V3Ni2 (No. 139), [001] axis strained uniaxially by +2%
functional: r2SCAN
lattice constant a: 2.487 Å
cell length c: 19.45 Å
calculated density: 7.459 g cm⁻³
mean NN distance: 2.487 Å
shortest Ni–neighbor distance in the first coordination shell: 2.487 Å
longest Ni bond length in the first coordination shell: 2.605 Å

CaPd2PAs (No. 107)
functional: r2SCAN
lattice constant a: 4.212 Å
cell length c: 10.01 Å
calculated density: 6.711 g cm⁻³
mean NN distance: 2.533 Å